Simulation summary

aluminum substituted for silicon at the (114)[1$\bar{1}$0] symmetrical tilt grain boundary in C11b-structured WSi$_{2}$, substituting on the most open Si site, one solute atom per 0.82 nm²; r²SCAN (remark: not checked against measurements); solute segregation energy, referenced to a substitutional site in bulk WSi$_{2}$ (negative values favour segregation): 0.20 eV